Relaxed structures from a DFT study of these cases:
- an O vacancy with added NH near the interface of amorphous Al2O3 on ZnO(11-20)
- an O vacancy near the interface of amorphous Al2O3 on ZnO(11-20)

They can include metastable forms and reference structures, such as a clean host or a free molecule. Learned potentials proposed many of the starting structures, and made any amorphous part.

A periodic cell (Al50HNO138Zn64), relaxed in r2SCAN:
254
Lattice="11.2082 0 0 0 10.4233 0 0 0 24.4161" pbc="T T T"
Zn 7.516 2.72 0.257
O 3.938 7.177 0.514
O 9.686 1.747 0.598
Zn 3.824 5.177 0.619
O 7.56 10.07 0.587
Zn 9.553 10.217 0.598
O 7.541 4.633 0.697
O 3.78 2.097 0.848
Zn 1.862 2.635 0.8
O 1.865 4.633 0.76
O 9.467 7.294 0.845
Zn 1.987 7.928 0.775
Zn 7.633 7.95 0.814
O 1.991 9.829 0.812
Zn 3.737 0.089 0.931
Zn 9.301 5.262 0.945
O 6.723 2.102 2.185
Zn 6.728 0.146 2.298
Zn 10.345 2.537 2.265
O 4.725 4.665 2.287
Zn 6.632 5.226 2.254
O 6.677 7.223 2.349
Zn 4.822 7.826 2.251
O 4.875 9.815 2.333
O 10.38 9.786 2.35
O 1.038 1.982 2.397
Zn 4.881 2.7 2.397
O 10.405 4.534 2.374
O 1.123 7.195 2.434
Zn 10.479 7.831 2.432
Zn 1.028 10.417 2.359
Zn 1.032 5.243 2.473
O 3.904 1.981 3.944
O 9.471 1.977 3.935
Zn 7.612 2.637 3.853
O 7.58 4.609 3.913
O 3.907 7.22 3.897
O 7.609 9.807 3.894
Zn 9.475 0 3.967
Zn 2.026 2.585 3.991
O 2.02 4.565 4.008
Zn 3.868 5.244 3.955
Zn 9.455 5.18 4
O 9.481 7.161 3.99
Zn 7.619 7.822 3.96
Zn 2.044 7.851 4.027
O 2.027 9.821 3.986
Zn 3.902 10.42 3.954
O 6.71 1.967 5.504
Zn 6.687 5.201 5.545
Zn 4.835 7.805 5.542
Zn 6.707 10.41 5.54
O 1.093 1.96 5.607
Zn 4.844 2.597 5.563
Zn 10.428 2.573 5.551
O 10.428 4.55 5.588
O 4.815 4.577 5.551
Zn 1.082 5.185 5.629
O 1.097 7.165 5.616
O 6.695 7.178 5.579
Zn 10.434 7.79 5.586
O 4.84 9.78 5.554
O 10.424 9.77 5.576
Zn 1.081 10.406 5.601
Zn 7.655 2.553 7.13
O 7.638 4.531 7.136
O 7.643 9.748 7.144
O 3.913 1.944 7.168
O 9.521 1.921 7.183
Zn 2.042 2.566 7.224
O 2.032 4.543 7.228
Zn 9.508 5.148 7.228
Zn 3.894 5.176 7.185
O 9.5 7.128 7.186
O 3.905 7.154 7.158
Zn 2.038 7.778 7.235
Zn 7.639 7.772 7.197
O 2.032 9.756 7.199
Zn 3.899 10.388 7.167
Zn 9.509 10.366 7.225
Zn 6.708 5.146 8.748
O 6.746 1.901 8.764
Zn 10.47 2.503 8.803
Zn 4.884 2.55 8.768
O 4.838 4.53 8.795
O 10.454 4.48 8.824
O 6.707 7.122 8.825
Zn 10.463 7.746 8.775
Zn 4.844 7.767 8.775
O 4.853 9.74 8.761
O 10.448 9.721 8.839
Zn 6.729 10.342 8.787
Zn 1.098 10.373 8.821
O 1.145 1.929 8.864
Zn 1.107 5.125 8.87
O 1.117 7.109 8.852
O 7.673 4.477 10.307
O 9.536 7.037 10.343
O 9.582 1.81 10.432
O 3.972 1.929 10.381
Zn 7.727 2.497 10.35
Zn 3.896 5.122 10.415
O 3.918 7.102 10.38
Zn 7.683 7.689 10.428
O 2.031 9.704 10.395
O 7.697 9.656 10.35
Zn 3.88 10.37 10.352
Zn 2.101 2.539 10.491
O 2.024 4.527 10.499
Zn 9.556 5.05 10.488
Zn 2.053 7.737 10.455
Zn 9.572 10.236 10.551
O 4.917 9.733 11.902
O 6.786 1.803 12.005
Zn 10.637 2.341 12.001
Zn 4.884 2.477 12.045
Zn 6.801 5.065 11.976
Zn 10.434 7.572 12.014
Zn 4.806 7.749 12.004
Zn 6.81 10.207 12.038
O 1.309 1.77 12.15
O 10.53 4.315 12.088
O 4.904 4.496 12.052
Zn 1.185 10.219 12.144
O 6.646 7.061 12.174
O 1.22 7.153 12.224
O 10.511 9.569 12.206
Zn 1.15 5.094 12.255
O 7.992 4.082 13.101
N 9.191 6.549 13.206
O 8.045 9.271 13.216
O 2.666 9.399 13.191
O 9.312 1.52 13.414
O 3.748 1.6 13.371
Al 7.749 2.4 13.395
O 2.489 4.155 13.375
O 3.755 6.766 13.385
Al 7.692 7.578 13.54
Al 4.154 10.311 13.499
Al 9.623 4.785 13.633
Al 4.024 5.009 13.562
Al 2.293 7.746 13.575
Al 2.191 2.388 13.757
Al 9.604 9.911 13.915
H 9.633 7.039 13.977
O 0.586 2.874 14.378
O 0.273 5.58 14.406
O 5.533 9.948 14.455
O 11.113 0.259 14.602
Al 10.401 1.945 14.841
O 6.797 1.974 14.806
O 4.938 4.226 14.839
O 10.049 8.333 14.93
O 9.528 3.709 15.088
O 1.463 8.139 15.146
Al 1.291 4.337 15.331
Al 0.079 7.064 15.317
O 7.507 7.366 15.337
Al 6.801 0.236 15.368
O 8.571 10.361 15.521
O 2.444 0.403 15.695
O 2.749 5.552 15.722
Al 1.013 9.879 15.716
O 2.536 3 15.787
Al 6.184 3.218 15.931
O 6.883 4.863 16.25
Al 3.808 4.163 16.251
O 4.974 7.712 16.329
Al 8.982 7.785 16.293
Al 6.307 6.531 16.433
O 10.141 1.814 16.605
O 10.297 6.625 16.701
Al 9.973 3.569 16.797
Al 3.182 1.523 16.853
O 4.68 2.691 16.922
O 0.373 4.346 16.919
Al 3.44 6.75 16.978
O 6.344 0.07 17.059
Al 9.463 0.182 17.093
O 11.117 9.747 17.223
O 7.297 2.751 17.342
O 4.561 5.383 17.473
Al 5.028 9.132 17.613
O 1.71 6.818 17.734
O 8.733 8.793 17.699
O 3.938 0.074 17.846
Al 7.432 4.575 17.917
Al 0.176 5.894 18.037
O 7.216 6.589 18.001
Al 7.027 1.266 18.218
O 9.2 4.43 18.168
O 2.155 1.615 18.426
O 3.864 7.906 18.402
O 8.677 0.74 18.623
O 2.776 4.171 18.874
Al 7.591 8.095 18.878
Al 11.1 9.039 18.874
Al 4.505 4.503 19.039
Al 1.323 3.056 19.105
O 6.139 9.103 19.138
Al 2.832 0.154 19.19
O 6.265 4.176 19.232
O 10.693 7.313 19.159
Al 2.351 7.667 19.152
O 1.63 9.261 19.318
O 10.864 2.39 19.377
O 0.393 4.754 19.454
Al 9.964 3.948 19.769
O 6.283 1.482 19.907
Al 9.679 1.264 20.094
O 10.38 9.954 20.21
O 8.639 2.777 20.326
Al 5.723 10.263 20.438
Al 6.964 3.137 20.522
O 2.183 6.655 20.496
O 8.147 7.737 20.505
Al 2.315 4.815 20.672
Al 9.791 6.965 20.667
O 3.917 10.316 20.654
O 4.188 4.74 20.786
O 1.777 3.04 20.877
O 9.463 5.234 20.922
O 6.869 4.384 21.812
O 11.03 7.633 21.787
O 6.639 9.663 21.832
O 1.38 0.173 22.041
O 10.139 1.186 21.985
Al 10.877 9.941 21.973
Al 5.278 5.09 22.109
O 5.453 6.851 22.145
Al 7.098 7.793 22.116
Al 1.647 1.979 22.215
Al 1.603 7.1 22.153
Al 3.138 10.123 22.337
O 1.824 5.277 22.37
Al 8.635 4.947 22.521
O 2.929 8.283 22.538
O 3.3 1.586 22.727
O 8.474 6.799 22.791
O 8.775 3.304 23.124
Al 10.117 2.278 23.383
Al 4.575 7.933 23.407
O 0.674 2.788 23.505
O 4.619 4.183 23.508
O 10.166 9.229 23.454
O 6.122 1.586 23.627
O 10.296 5.325 23.606
Al 10.226 7.367 23.564
O 4.514 9.82 23.574
Al 6.359 10.175 23.601
Al 4.552 2.407 23.674
Al 0.839 5.081 23.779
O 6.388 8.26 23.806
O 0.876 6.99 23.927

A periodic cell (Al50HNO138Zn64), relaxed in r2SCAN:
254
Lattice="11.2082 0 0 0 10.4233 0 0 0 24.4161" pbc="T T T"
Zn 7.519 2.723 0.258
O 3.944 7.18 0.517
O 9.699 1.747 0.595
Zn 3.832 5.18 0.62
O 7.569 10.072 0.586
Zn 9.563 10.217 0.594
O 7.547 4.633 0.704
Zn 1.872 2.638 0.8
O 1.873 4.635 0.757
O 9.475 7.296 0.844
Zn 1.992 7.93 0.77
Zn 7.64 7.95 0.814
O 1.999 9.832 0.808
Zn 3.745 0.091 0.935
O 3.789 2.099 0.851
Zn 9.307 5.264 0.943
O 6.734 2.104 2.187
Zn 6.74 0.147 2.297
Zn 10.355 2.539 2.261
O 4.735 4.669 2.288
Zn 6.641 5.231 2.259
Zn 4.831 7.828 2.253
O 4.885 9.818 2.334
O 10.39 9.788 2.346
O 1.049 1.983 2.396
Zn 4.892 2.703 2.398
O 10.416 4.537 2.369
O 1.134 7.199 2.434
O 6.688 7.227 2.353
Zn 10.489 7.833 2.43
Zn 1.039 10.418 2.357
Zn 1.043 5.247 2.47
O 3.918 1.985 3.947
O 9.484 1.98 3.932
Zn 7.624 2.641 3.853
O 7.593 4.614 3.917
O 3.921 7.225 3.904
O 7.621 9.81 3.894
Zn 3.916 0 3.956
Zn 9.488 0.003 3.964
Zn 2.04 2.588 3.987
O 2.034 4.568 4.003
Zn 3.882 5.248 3.958
Zn 9.468 5.185 3.994
O 9.495 7.165 3.993
Zn 7.632 7.825 3.963
Zn 2.058 7.855 4.026
O 2.04 9.825 3.983
O 6.726 1.974 5.507
Zn 10.443 2.577 5.545
Zn 4.852 7.81 5.548
Zn 6.722 10.417 5.539
O 1.107 1.964 5.605
Zn 4.859 2.602 5.564
O 4.832 4.582 5.553
O 10.445 4.554 5.58
Zn 1.099 5.19 5.623
Zn 6.704 5.207 5.551
O 1.115 7.17 5.619
O 6.714 7.183 5.587
Zn 10.451 7.795 5.589
O 4.855 9.785 5.556
O 10.44 9.774 5.572
Zn 1.097 10.41 5.599
Zn 7.67 2.561 7.132
O 7.655 4.54 7.145
O 7.658 9.756 7.144
O 9.536 1.925 7.177
O 3.932 1.95 7.172
Zn 2.061 2.57 7.219
O 2.057 4.547 7.218
Zn 3.918 5.184 7.189
Zn 9.524 5.159 7.214
O 9.522 7.137 7.195
O 3.928 7.161 7.171
Zn 2.058 7.783 7.235
Zn 7.659 7.78 7.205
O 2.05 9.761 7.197
Zn 3.917 10.394 7.17
Zn 9.525 10.369 7.22
O 6.765 1.916 8.771
Zn 10.489 2.499 8.794
Zn 4.901 2.559 8.773
O 4.861 4.539 8.802
O 10.485 4.479 8.799
Zn 6.732 5.157 8.762
O 6.734 7.133 8.838
Zn 4.869 7.774 8.789
Zn 10.484 7.751 8.793
O 4.87 9.748 8.764
O 10.466 9.728 8.835
Zn 1.117 10.373 8.82
Zn 6.745 10.356 8.783
O 1.164 1.929 8.858
Zn 1.135 5.134 8.855
O 1.144 7.117 8.857
O 7.693 4.501 10.333
O 7.709 9.669 10.345
O 9.593 1.823 10.425
O 3.991 1.933 10.387
Zn 7.741 2.517 10.36
Zn 9.599 5.039 10.447
Zn 3.918 5.136 10.419
O 9.573 7.049 10.371
O 3.957 7.115 10.406
Zn 7.707 7.705 10.444
O 2.049 9.707 10.398
Zn 3.899 10.373 10.358
Zn 2.119 2.541 10.481
O 2.049 4.53 10.483
Zn 2.088 7.741 10.457
Zn 9.583 10.248 10.539
O 4.925 9.741 11.914
O 6.8 1.829 12.013
Zn 10.642 2.339 12.005
Zn 6.786 5.055 12.015
Zn 4.863 7.748 12.041
Zn 6.811 10.229 12.025
O 1.321 1.78 12.139
Zn 4.893 2.48 12.057
O 10.545 4.31 12.076
O 4.9 4.503 12.067
Zn 10.488 7.625 12.079
Zn 1.204 10.232 12.142
Zn 1.161 5.089 12.219
H 8.787 6.119 12.25
O 1.247 7.146 12.225
O 6.702 7.076 12.222
O 10.524 9.605 12.197
O 8.025 4.099 13.126
N 9.201 6.509 13.093
O 8.035 9.313 13.206
O 2.668 9.406 13.205
O 9.32 1.52 13.419
O 3.745 1.604 13.376
Al 7.765 2.418 13.412
O 2.48 4.168 13.377
O 3.767 6.776 13.402
Al 4.157 10.316 13.509
Al 4.017 5.018 13.579
Al 7.803 7.612 13.596
Al 2.303 7.751 13.578
Al 2.19 2.398 13.742
Al 9.702 4.78 13.682
Al 9.591 9.934 13.904
O 0.582 2.861 14.371
O 0.217 5.523 14.377
O 5.519 9.956 14.48
O 11.105 0.24 14.613
O 6.796 1.98 14.807
O 4.931 4.22 14.845
O 9.918 8.3 14.821
Al 10.405 1.93 14.858
O 9.527 3.678 15.109
O 1.367 8.11 15.089
Al 11.152 7.061 15.162
Al 1.287 4.329 15.328
Al 6.796 0.245 15.374
O 7.49 7.352 15.35
O 8.566 10.377 15.526
O 2.441 0.357 15.726
O 2.739 5.54 15.718
Al 1.002 9.848 15.717
O 2.53 2.982 15.781
Al 6.18 3.215 15.937
Al 3.799 4.15 16.254
O 6.878 4.857 16.252
O 4.959 7.708 16.329
Al 8.965 7.79 16.28
Al 6.289 6.521 16.437
O 10.16 1.797 16.625
O 10.3 6.647 16.649
Al 9.975 3.549 16.816
Al 3.178 1.505 16.856
O 4.675 2.681 16.923
O 0.367 4.349 16.907
Al 3.436 6.743 16.984
O 6.343 0.07 17.065
Al 9.455 0.171 17.099
O 11.1 9.717 17.213
O 7.298 2.747 17.347
O 4.56 5.376 17.466
Al 5.027 9.129 17.618
O 1.725 6.823 17.739
O 8.713 8.789 17.69
O 3.945 0.074 17.863
Al 7.431 4.576 17.917
Al 0.179 5.911 17.999
O 7.199 6.581 18.008
Al 7.027 1.262 18.224
O 9.199 4.436 18.166
O 2.153 1.614 18.43
O 3.878 7.898 18.415
O 8.676 0.736 18.629
O 2.779 4.17 18.87
Al 7.585 8.087 18.878
Al 11.107 9.035 18.871
Al 4.507 4.502 19.038
Al 1.324 3.062 19.101
O 10.685 7.312 19.138
O 6.141 9.103 19.144
Al 2.833 0.157 19.2
O 6.264 4.172 19.232
Al 2.362 7.668 19.157
O 1.635 9.26 19.317
O 10.864 2.398 19.37
O 0.394 4.764 19.432
Al 9.969 3.958 19.764
O 6.285 1.482 19.913
Al 9.683 1.269 20.09
O 10.389 9.957 20.206
O 8.643 2.783 20.323
Al 5.725 10.263 20.442
Al 6.967 3.138 20.522
O 2.185 6.659 20.5
O 8.152 7.734 20.504
Al 2.316 4.82 20.669
Al 9.798 6.964 20.654
O 3.919 10.318 20.662
O 4.189 4.743 20.785
O 1.773 3.047 20.874
O 9.469 5.237 20.923
O 6.871 4.387 21.81
O 11.032 7.629 21.78
O 6.644 9.662 21.834
O 1.384 0.18 22.041
O 10.145 1.191 21.982
Al 10.882 9.946 21.969
Al 5.28 5.092 22.107
O 5.455 6.853 22.146
Al 7.102 7.794 22.117
Al 1.65 1.987 22.213
Al 1.605 7.1 22.156
Al 3.14 10.126 22.343
O 1.829 5.277 22.37
Al 8.638 4.949 22.519
O 2.93 8.286 22.544
O 3.301 1.592 22.731
O 8.473 6.798 22.796
O 8.775 3.305 23.125
Al 10.12 2.283 23.38
Al 4.579 7.935 23.409
O 10.172 9.229 23.447
O 0.677 2.8 23.503
O 4.625 4.185 23.508
O 6.127 1.587 23.629
O 10.299 5.324 23.603
Al 10.23 7.366 23.559
O 4.519 9.824 23.576
Al 6.364 10.176 23.603
Al 4.558 2.41 23.675
Al 0.842 5.072 23.775
O 6.391 8.262 23.809
O 0.877 6.989 23.925

A periodic cell (Al50HNO138Zn64, charge +1, net moment 1 μB), relaxed in r2SCAN:
254
Lattice="11.2082 0 0 0 10.4233 0 0 0 24.4161" pbc="T T T"
Zn 7.514 2.677 0.294
O 3.926 7.175 0.524
O 9.655 1.762 0.602
Zn 3.816 5.176 0.614
O 7.555 10.068 0.594
Zn 9.545 10.221 0.594
O 7.56 4.592 0.747
Zn 1.861 2.634 0.804
O 1.86 4.63 0.763
Zn 1.973 7.921 0.765
Zn 7.629 7.948 0.807
O 1.989 9.819 0.839
Zn 3.735 0.087 0.931
O 3.776 2.095 0.859
Zn 9.313 5.266 0.946
O 9.461 7.29 0.852
O 6.718 2.091 2.206
Zn 4.817 7.821 2.248
Zn 6.722 0.135 2.303
Zn 10.341 2.541 2.269
O 4.732 4.665 2.288
Zn 6.628 5.223 2.275
O 4.87 9.809 2.34
O 10.373 9.792 2.349
O 1.031 1.98 2.401
Zn 4.874 2.695 2.402
O 10.407 4.537 2.383
O 1.118 7.2 2.441
O 6.678 7.21 2.352
Zn 10.476 7.836 2.432
Zn 1.023 10.418 2.373
Zn 1.036 5.247 2.47
O 9.471 1.978 3.94
Zn 7.613 2.636 3.866
O 7.582 4.613 3.922
O 3.913 7.22 3.906
O 7.609 9.803 3.9
Zn 9.473 0.002 3.97
O 3.904 1.981 3.955
Zn 2.027 2.587 3.99
O 2.028 4.567 4.004
Zn 3.874 5.244 3.958
Zn 9.461 5.185 4.001
O 9.484 7.167 3.998
Zn 7.622 7.82 3.963
Zn 2.049 7.852 4.028
O 2.027 9.821 3.993
Zn 3.904 10.42 3.96
O 6.716 1.971 5.516
Zn 6.711 10.414 5.547
O 1.098 1.962 5.609
Zn 4.849 2.599 5.571
Zn 10.434 2.575 5.554
O 4.826 4.58 5.551
O 10.438 4.554 5.583
Zn 1.093 5.188 5.626
Zn 6.694 5.205 5.561
O 1.107 7.169 5.621
O 6.705 7.18 5.587
Zn 4.842 7.808 5.551
Zn 10.444 7.793 5.595
O 4.845 9.782 5.557
O 10.43 9.773 5.573
Zn 1.086 10.41 5.609
Zn 7.664 2.557 7.144
O 7.649 4.538 7.144
O 7.651 9.752 7.144
O 3.925 1.946 7.175
O 9.528 1.922 7.181
Zn 2.054 2.567 7.227
O 2.052 4.545 7.215
Zn 3.912 5.18 7.194
Zn 9.519 5.155 7.221
O 9.516 7.135 7.197
O 3.921 7.157 7.17
Zn 2.052 7.779 7.242
Zn 7.653 7.777 7.21
O 2.043 9.757 7.198
Zn 3.909 10.391 7.176
Zn 9.517 10.367 7.228
O 6.759 1.91 8.774
Zn 10.483 2.493 8.805
Zn 4.895 2.554 8.781
O 4.857 4.535 8.797
O 10.482 4.474 8.797
Zn 6.728 5.153 8.77
O 6.73 7.13 8.836
Zn 10.478 7.747 8.801
Zn 4.864 7.769 8.796
O 4.865 9.743 8.761
O 10.46 9.722 8.834
Zn 1.111 10.368 8.829
Zn 6.739 10.351 8.793
O 1.159 1.924 8.859
Zn 1.131 5.129 8.859
O 1.137 7.112 8.857
O 7.69 4.495 10.33
O 7.704 9.664 10.346
O 9.589 1.816 10.427
O 3.986 1.926 10.387
Zn 7.736 2.51 10.371
Zn 3.915 5.129 10.423
O 9.568 7.042 10.371
O 3.952 7.107 10.403
O 2.046 9.698 10.396
Zn 3.894 10.367 10.362
Zn 2.114 2.533 10.492
O 2.047 4.522 10.477
Zn 9.596 5.03 10.452
Zn 2.083 7.733 10.467
Zn 7.699 7.699 10.455
Zn 9.576 10.243 10.549
O 4.919 9.732 11.91
O 6.795 1.823 12.016
Zn 10.638 2.332 12.015
Zn 6.781 5.048 12.019
Zn 4.857 7.741 12.046
Zn 6.803 10.224 12.036
O 1.316 1.772 12.142
Zn 4.887 2.472 12.066
O 10.543 4.304 12.073
O 4.898 4.495 12.063
Zn 10.483 7.619 12.085
Zn 1.158 5.079 12.222
H 8.775 6.109 12.247
O 1.24 7.137 12.225
O 6.699 7.07 12.218
O 10.525 9.597 12.194
Zn 1.202 10.226 12.151
O 8.024 4.092 13.12
N 9.192 6.5 13.088
O 8.039 9.305 13.196
O 2.666 9.394 13.202
O 9.315 1.512 13.42
O 3.739 1.595 13.377
Al 7.761 2.413 13.418
O 2.478 4.158 13.367
O 3.762 6.767 13.398
Al 4.152 10.308 13.51
Al 4.011 5.011 13.577
Al 7.799 7.609 13.598
Al 2.297 7.742 13.583
Al 9.701 4.774 13.684
Al 2.187 2.393 13.756
Al 9.586 9.929 13.908
O 0.571 2.86 14.367
O 0.206 5.519 14.378
O 5.525 9.947 14.466
O 11.1 0.236 14.614
O 6.789 1.976 14.81
O 4.923 4.212 14.842
O 9.912 8.292 14.819
Al 10.398 1.925 14.862
O 9.515 3.672 15.11
O 1.361 8.105 15.091
Al 11.147 7.056 15.17
Al 1.273 4.325 15.334
Al 6.79 0.24 15.376
O 7.484 7.351 15.35
O 8.559 10.369 15.527
O 2.437 0.353 15.723
O 2.725 5.535 15.715
Al 0.996 9.844 15.721
O 2.52 2.975 15.771
Al 6.17 3.212 15.939
Al 3.789 4.146 16.25
O 6.867 4.856 16.252
O 4.948 7.705 16.329
Al 8.957 7.79 16.283
Al 6.281 6.521 16.435
O 10.148 1.793 16.628
O 10.29 6.644 16.654
Al 9.959 3.545 16.819
Al 3.17 1.501 16.858
O 4.662 2.679 16.924
O 0.355 4.342 16.912
Al 3.425 6.739 16.984
O 6.331 0.065 17.065
Al 9.444 0.169 17.102
O 11.091 9.717 17.215
O 7.284 2.746 17.352
O 4.545 5.37 17.466
Al 5.016 9.123 17.62
O 1.716 6.819 17.741
O 8.706 8.789 17.696
O 3.936 0.071 17.865
Al 7.417 4.579 17.918
Al 0.171 5.908 18
O 7.189 6.58 18.009
Al 7.01 1.258 18.222
O 9.184 4.43 18.173
O 2.14 1.61 18.429
O 3.868 7.893 18.418
O 8.662 0.739 18.634
O 2.763 4.167 18.874
Al 7.574 8.085 18.882
Al 11.097 9.038 18.874
Al 4.491 4.498 19.037
Al 1.31 3.057 19.101
O 10.68 7.315 19.139
O 6.131 9.101 19.148
Al 2.821 0.155 19.199
O 6.25 4.174 19.234
Al 2.351 7.665 19.158
O 1.624 9.258 19.324
O 10.849 2.396 19.377
O 0.381 4.764 19.438
Al 9.959 3.958 19.766
O 6.273 1.48 19.916
Al 9.667 1.267 20.092
O 10.378 9.958 20.214
O 8.633 2.784 20.349
Al 5.711 10.261 20.442
Al 6.949 3.135 20.517
O 2.17 6.658 20.504
O 8.14 7.728 20.512
Al 9.791 6.964 20.646
Al 2.298 4.817 20.666
O 3.905 10.317 20.667
O 4.172 4.738 20.786
O 1.755 3.044 20.878
O 9.457 5.238 20.927
O 6.858 4.388 21.811
O 11.011 7.622 21.791
O 6.626 9.659 21.841
O 10.121 1.192 21.995
Al 10.865 9.948 21.975
O 1.366 0.18 22.056
Al 5.262 5.091 22.104
Al 7.084 7.792 22.117
Al 1.636 1.987 22.217
O 5.438 6.852 22.153
Al 1.588 7.095 22.156
Al 3.124 10.124 22.34
O 1.814 5.273 22.373
Al 8.609 4.954 22.504
O 2.908 8.283 22.557
O 3.286 1.592 22.741
O 8.445 6.79 22.817
O 8.737 3.306 23.137
Al 10.104 2.286 23.385
Al 4.559 7.932 23.411
O 0.657 2.799 23.512
O 4.62 4.184 23.515
O 10.158 9.229 23.457
O 6.115 1.581 23.65
O 10.279 5.306 23.61
Al 10.213 7.365 23.559
O 4.499 9.822 23.581
Al 6.346 10.17 23.605
Al 4.546 2.408 23.679
Al 0.827 5.062 23.775
O 6.37 8.261 23.818
O 0.854 6.978 23.934
